Calculated properties

formula; space group; method; remark; formation enthalpy [eV per atom]
MgHg4S5; P3m1; r2SCAN; doubtful; -0.48
monoclinic Y₆ScInN₈; C2/m, No. 12; r2SCAN; -; -1.77
SrEuAg4Sn4; P4mm; SevenNet-l3i5 (machine-learned potential); -; -0.37
Rh6CoCuGa8; I4/mmm; PBEsol; -; -0.56
hexagonal MgHf₂B₆; P6/mmm, No. 191; r2SCAN; -; -0.76
orthorhombic Ru₃Ir; Pmm2, No. 25; PBEsol; -; -0.05
hexagonal RaIrNiSe₆; P6̄m2, No. 187; r2SCAN; doubtful: the cell's symmetry or starting geometry may have kept it from a lower structure; -0.52
Ge2S3Se; Pm; RPA@r2SCAN; -; -0.31
Fe2Rh5Cu; I4/mmm; PET-OMat-S (machine-learned potential); -; 0.00
CaPtO3; P63mc; r2SCAN; -; -1.57
orthorhombic La₄Zn₃Cu; Pmm2, No. 25; PET-OMat-S (machine-learned potential); -; -0.24
tetragonal MgHfBi; P4/nmm, No. 129; r2SCAN; -; -0.30